Calculated properties

Compound & Symmetry & Case & Functional & Isotropic HFCC for ¹³C [MHz] & ¹³C anisotropic hyperfine parameter b (A∥ = a + 2b) [MHz] & Voronoi atomic spin population ρ [electrons] \\
\hline
4H-SiC & P63mc & Cl on C's site next to a vacancy of Si, 4H polytype, charge 0, spin 1/2, on the hexagonal site of C and the quasi-cubic site of Si, about C1 symmetry, nucleus: C with 4 Si at 1.87 to 1.90 Å, 2.93 Å from the atom with the most spin & DD-PBE0 on HSE06 geometries & 13.3 & 3.09 & 0.028 \\